Calculated properties

- the reaction Ru(CH2CHCH2)2(cod)* → Ru(cyclo[CCH2CH2CHCHCH2CH2CH])(CH2CHCH2)2* + H* on Ru(0001) precovered with 1.9 CH2CHCH2 per nm², 1.59 nm² cell, cod: 1,5-cyclooctadiene: RPBE//rev-vdW-DF2 (remark: the barrier may be too high, as the path starts above the reactants' lowest state) energy of the transition state less that on the clean surface, both relative to the gas 1.41 eV
- monoclinic ZrO2 (P2_1/c, no. 14), defect pair of an oxygen monovacancy and a germanium substitutional on zirconium, charge +1, spin 1/2, on the O site with 3 Zr at a mean 2.09 Å, about C1 symmetry, nucleus: O with 3 Zr at 2.04 to 2.21 Å, 2.81 Å from the atom with the most spin: HSE06 hybrid DFT (remark: this charge is never the stable one) isotropic ¹⁷O hyperfine coupling a -32.2 MHz, axial ¹⁷O hyperfine coupling b (A∥ = a + 2b) -7.96 MHz, quadrupole coupling eQVzz/h of ¹⁷O 1.30 MHz, field-gradient asymmetry η 0.19, net spin on the atom (in its Voronoi cell) 0.066 electrons, net s spin on the atom (in its PAW sphere) 0.004 electrons
- surface reaction SiBrCl2(ads) → SiBrCl(ads) + Cl(ads) on ScSi(010) with mixed Sc/Si termination (c < a < b): rev-vdW-DF2 (remark: not checked against measurements) reaction energy (each species adsorbed separately) -1.24 eV
- Li/Si co-doped rocksalt AlN with 12.5% Li and 25% Si on the cation sites, cell and ions relaxed to zero stress, single Al30Si12Li6N48 SQS cell: DFT-LDA (remark: not checked against measurements) lattice constant a 3.978 Å